1. monoclinic Ti2ZnCaO6 [C2/c, no. 15]: r2SCAN meta-GGA m*_DOS (electrons) 9.3 m_0, effective density of states at the conduction band edge at 300 K 7.1e+20 cm⁻³, energy offset of the second conduction band from the first 0.25 eV, m_h 3.4 m_0, valence-band density-of-states effective mass 4.3 m_0, effective DOS N_v (T = 300 K) 2.2e+20 cm⁻³